First-principles data

r2SCAN meta-GGA gives neutral V_Se in As₂Se₂Te (P2₁/c) a vacancy-induced change in total magnetic moment of 0.00 μB.